Task: estimate the rev-vdW-DF2 result for trigonal Hf2 Rh9 Ti1 in P$\bar{3}$m1, no. 164 (remark: doubtful: it includes the strain energy of another functional's geometry).
Answer: ΔH$_{f}$ -0.72 eV per atom